At the transition-state theory on optB88-vdW//r²SCAN+rVV10 level, Hf(NO3)4 adsorbed on a full inhibitor layer of butanethiol (bound by BuSH → C4H9S* + ½ H2; 6.1 per nm²), less one molecule per cell, on bare tungsten(110) (slab cell with a surface area of 1.48 nm²) (remark: not checked against measurements; the adsorbed precursor is ionized, so this holds only at about one per cell; the reference layer relaxed to a lower form; with estimated vibrations) shows an Arrhenius E_des for intact molecular desorption at 250 °C of 1.23 eV, a decadic logarithm of the molecular desorption rate constant in s⁻¹ at 150 °C of 3.0, a decadic logarithm of the molecular desorption rate constant in s⁻¹ at 250 °C of 5.8 and a decadic logarithm of the molecular desorption rate constant in s⁻¹ at 350 °C of 7.7. At the optB88-vdW//r²SCAN+rVV10 level, HfCl4 adsorbed on a full inhibitor layer of bis(dimethylamino)dimethylsilane (bound by SiMe2(NMe2)2 → SiC4H12N* + C2H6N*; 1.1 per nm²), less one molecule per cell, on bare (100) face of TiN (slab cell with a surface area of 1.78 nm²) (remark: not checked against measurements) shows a non-dissociative adsorption energy (negative if bound) of -3.47 eV.